DD-PBE0 on HSE06 geometries predicts that substitutional lanthanum on the hafnium site paired with substitutional tungsten on the hafnium site (La(Hf)–W(Hf)) in baddeleyite-type HfO2 (charge state +2, total spin 1/2, approximate point group C1) has a total hafnium spin population of -0.03 electrons, a total lanthanum spin population of 0.02 electrons, a total oxygen spin population of 1.01 electrons and a total tungsten spin population of 0.00 electrons.